At the r2SCAN+rVV10 level, O$_{2}$ on bare tetragonal rutile GeO$_{2}$(110) (intact molecule, surface coverage 0.93 nm^-2) shows a shortest adsorbate-surface O(ads)···Ge(surf) contact (non-bonded) of 2.61 Å and a largest change in O–O bond distance upon adsorption of -0.002 Å.